With DFT-r2SCAN, we obtain for CuInTiS<sub>3</sub> (space group P2<sub>1</sub>/m) an electron m* (∥ b) of 0.62 m₀, an electron effective mass along an axis tilted 11 degrees from [10−1] of 1.1 m₀ and an electron effective mass along an axis tilted 5 degrees from [101] of 6.6 m₀.
Calculations on Sr<sub>3</sub>Al<sub>5</sub> (space group P6<sub>3</sub>/mmc) with DFT-r2SCAN yield a wavelength of the dip in reflectivity of 740 nm and a reflectance at the dip of 49 %.
With DFT-r2SCAN, we obtain for TlGaF<sub>4</sub> (space group C2/c) a mean Bader effective charge Q<sub>B</sub> of Tl of 0.89 e, a mean Bader effective charge Q<sub>B</sub> of Ga of 2.21 e and a mean Bader effective charge Q<sub>B</sub> of F of -0.78 e.
With DFT-r2SCAN, we obtain for Gd<sub>3</sub>CoGe<sub>2</sub> (space group Pnma) a distance between the nearest cobalt and germanium atoms of 2.48 Å and a distance between the nearest gadolinium and cobalt atoms of 2.85 Å.